Formula  Symmetry  Functional  Remark  Result
Mo5NiP2  No. 5  r2SCAN+rVV10  -  density 9.17 g/cm³; energy above competing phases 61 meV/atom; cohesive energy 5.60 eV/atom; states at Fermi level 0.63 per eV per atom
W2MoN6  No. 63  r²SCAN  -  shear modulus 232 GPa; Young's modulus 575 GPa
Fe7(BF4)F20  No. 1  r2SCAN+U  -  net moment 0.16 μB per atom
Tm2GeTe4  No. 62  r2SCAN+rVV10  4f levels left out  computed least direct gap 1.18 eV
Y2Sc2ZrP3  No. 20  r2SCAN+rVV10  -  energy of formation -1.31 eV per atom
BaFe4O4(AsO4)2  No. 160  r2SCAN+U  -  gain of the lowest order found, collinear or not, over the try's own 9.7 meV per magnetic atom; gain of a non-collinear order with the crystal held 12.5 meV per magnetic atom; angle between the nearest spins that lie on no one line 120 °; gain of a non-collinear order over the lowest collinear one 9.7 meV per magnetic atom; gain of a non-coplanar order over the lowest flat or collinear one 0.0 meV per magnetic atom; lead of the lowest order, collinear or not, over parallel spins 175 meV per magnetic atom
Mg2InRuO6  No. 146  r²SCAN  -  density 5.45 g/cm³; cohesive energy 4.93 eV/atom
CaLaMnTaO6  No. 4  r2SCAN+U  -  largest atomic moment 4.19 μB; magnetisation 0.00 T; lead of parallel spins over the best other order -4 meV per magnetic atom